DFT results

crystal	system	theory	remark	mean initial-state ΔEB(O 1s) relative to the same atoms with no defect [eV]
low-density a-InGaZnO4 model with ρ = 4.75 g·cm⁻³	9 non-hydroxyl O atoms (those within 4 Å of the defect) at interstitial H (charge -1; as a hydroxyl; nearest metals Zn at 2.4 Å, In at 2.6 Å, In at 2.6 Å, In at 2.9 Å and Zn at 3.2 Å)	r2SCAN	not checked against measurements; a learned potential made the glass; it may ionize in a larger cell; metals trap two of the electrons, and in HSE06 such forms are almost never as stable as charge +1; without the cell's charged background, about 0.2 eV higher per unit of positive charge	-0.08